1. Ag$_4$CsKRb$_2$S$_4$ [C2/m]: HSE calculated smallest valence-to-conduction band gap at the same k-point 1.335 eV